Calculated properties

a shorted capacitor of polar (Pca21) Hf0.5Zr0.5O2 (001) between RhAl(110) electrodes, 8 cation planes thick, ordered alloy, CsCl-type RhAl strained to fit the film, abrupt single-domain model, polarization counted from cubic fluorite, polarized from bottom to top, with one O moved from the film's outermost layer into the electrode at the bottom interface, one per 79 Å², neutral cell | r²SCAN+rVV10 (remark: not checked against measurements; an electrode reconstructed) | distance from the moved O to the nearest Al (after relaxation) 1.79 Å